Computed values

| Crystal | System | Functional | Remark | Ni 2p3/2 CLS relative to the substrate component [eV] |
|---|---|---|---|---|
| clean NiSi(010) (Pnma setting, b the shortest axis) | surface Ni atom (bonded to 4 Si, and to Cl and Mo of the adsorbate; 0.4 Å above the adsorbate-free surface's top heavy atom) beside intact adsorbed MoO2Cl2, surface coverage 0.89 nm⁻² | RPBE ΔSCF on r2SCAN+rVV10 geometries | its lab check passed, but had no case like this; the thin slab distorts; the surface is metastable, as it has a lower form | -0.81 |